Computed values

TaW4MoN6 (P3m1), neutral W-site vacancy (site 1 of 4), periodic cell with 48 atoms by r²SCAN => density of electronic states g(E) within roughly 0.4 eV on either side of the Fermi level 0.536 states/eV per atom
Hf3TaMn4 (P4/mmm) by PET-OMat-S (machine-learned potential) => softest optical mode frequency at q = 0 (negative if unstable) 50.72 cm⁻¹
ScAgZn2 (110) (F-43m), film thickness 4.5 Å by r²SCAN+SOC (remark: doubtful) => density of electronic states g(E) within roughly 0.2 eV on either side of the Fermi level 0.503 states/eV per atom
RbICl6 (R-3m) by AM05 (remark: doubtful) => electron effective mass 0.52 m_e
FeCo5 (110) (P4/mmm), film thickness 5.2 Å by GGA-PBEsol => magnetization M 1.92 μB/atom
Zn2AgF5 (Cmcm) by GGA-PBEsol => V/N 12.9 Å³ per atom
W3Mo5 (Im-3m), neutral Mo vacancy (next to 8 Mo), 32-atom cell, W-rich by r²SCAN+SOC (remark: doubtful: it includes the strain energy of another functional's geometry) => formation enthalpy 3.22 eV
ZrRh5Al4 (110) (P4/mmm), film thickness 8.4 Å by GGA-PBEsol => theoretical energy band gap 0.00 eV